AsPS3 (space group P21/c), neutral S vacancy (site 3 of 3), 40-atom cell
functional: PBE+D3(BJ)
mean radial displacement of the defect's first coordination shell (positive outward): -0.326 Å
displacement d_max of the most displaced host atom: 0.672 Å

wurtzite ZnTe (space group P6_3mc, no. 186)
functional: DFT-PBEsol
heat of formation: -0.40 eV per atom
lab value: ZnTe (zincblende (B3), F-43m): formation enthalpy -120 kJ/mol (298 K)

zircon-type HfSiO4(110) surface, 9.3 Å slab
functional: DFT-PBEsol
valence band maximum below the vacuum level: 7.92 eV

trigonal palladium platinum telluride (PdPtTe2) (space group P-3m1, no. 164), (11-20)-oriented surface, 8.4 Å slab
functional: DFT-PBEsol
work function: 4.75 eV

dhcp Al(0001) surface, 6.9 Å slab
functional: PBE+D3
specific surface energy: 1.02 J m⁻²
lab value: Al (Fm-3m): mean surface energy 1.14 J/m² (at 23-32% of melting temperature, possibly oxidized surface, void annealing)

orthorhombic barium titanium platinum oxide (Ba4Ti2PtO10) (space group Cmce, no. 64)
functional: DFT-r2SCAN
remark: doubtful: it includes the strain energy of another functional's geometry
heat of formation: -2.89 eV per atom

monoclinic yttrium gallium aluminum nitride (YGa4AlN6) (space group Cm, no. 8)
functional: DFT-r2SCAN
a-axis lattice constant: 5.685 Å
lattice constant b: 9.838 Å
lattice parameter c: 5.214 Å

Y4NiPt3Sb4 (space group P-43m)
functional: SevenNet-l3i5 (machine-learned potential)
heat of formation: -1.15 eV per atom